A15 Fe in Pm-3n by HSE06 → density of states within about 0.2 eV of the Fermi level 0.367 states/eV per atom, spin polarisation near the Fermi level -36.18 %, largest spin moment on one atom 3.164 μB; vs observed: Fe (γ (fcc)): ordered moment 0.7 μB (for Fe, precipitates in fcc copper, 1.5-4.6 K, neutron diffraction)